Simulation summary

alpha-Al2O3 (R-3c, no. 167), Si_Al–H_i, charge +1, spin 1/2, about C1 symmetry, nucleus: O with 4 Al at 1.87 to 1.97 Å and 1 H at 2.01 Å, 2.01 Å from the atom with the most spin; HSE06 hybrid DFT (remark: this charge is never the stable one); principal component of A(¹⁷O) with the smallest absolute value -32.2 MHz; intermediate-magnitude principal value of the ¹⁷O hyperfine tensor -32.3 MHz; ¹⁷O A-tensor eigenvalue of largest magnitude -62.4 MHz; A_iso^core(¹⁷O) 7.46 MHz